First-principles data

Crystal  Symmetry  Theory  Magnetic moment per atom [μB/atom]
TiSnB2O3N2  P312  r2SCAN  0.0
Pb2YTaO6  C2/c  r2SCAN  0.0
inverse perovskite La3SnN  -  r2SCAN  0.0
LiBaCu  P4/nmm  r2SCAN  0.0
IrCu3  I4/mmm  r2SCAN  0.0
TlMg6AlSn8(BO3)16  R-3  r2SCAN  0.0
TlTaF6  R-3  r2SCANh  0.0
NaMg4Ti  Pmma  r2SCAN+rVV10  0.0